Calculated properties

compound  space group  system  theory  remark  result
c-elemental silicon  -  gold–lithium defect pair (Au_Si–Li_i), charge -1, spin 1/2, about C1 symmetry, nucleus: Si with 4 Si at 2.35 to 2.37 Å, 5.88 Å from the atom with the most spin  r2SCAN on HSE06 geometries  -  spin density integrated over the atom's Voronoi cell 0.031 electrons
ordered Hf0.5Zr0.5O2  #7  fluorine–strontium defect pair (F_O–Sr_Hf), polar orthorhombic phase, Hf and Zr in alternate (001) planes, charge 0, spin 1/2, on the O site with 2 Hf and 1 Zr at a mean 2.11 Å, about C1 symmetry, nucleus: Hf with 7 O at 2.09 to 2.19 Å, 2.12 Å from the atom with the most spin  PBEsol on HSE06 geometries  this charge is never the stable one; the defect's images may have set the spin's place  spin density integrated over the atom's Voronoi cell -0.005 electrons
monoclinic HfO2  P21/c  C on O's site next to S on O's site, charge -1, spin 1/2, on the O site with 4 Hf at a mean 2.20 Å and the O site with 3 Hf at a mean 2.08 Å, about C1 symmetry, nucleus: Hf with 6 O at 2.10 to 2.23 Å, 1 C at 2.20 Å and 1 S at 3.02 Å, 2.2 Å from the atom with the most spin  r2SCAN on HSE06 geometries  this charge is never the stable one  spin density integrated over the atom's Voronoi cell 0.001 electrons
monoclinic zirconium(IV) oxide  #14  scandium–hydrogen defect pair (Sc_Zr–H_i), charge -1, spin 1/2, about C1 symmetry, nucleus: Sc with 7 O at 2.09 to 2.23 Å and 1 H at 2.27 Å, part of the defect, 4.18 Å from the atom with the most spin  HSE06  this charge is never the stable one  spin density integrated over the atom's Voronoi cell 0.005 electrons; d-orbital spin population in the atom's PAW sphere 0.005 electrons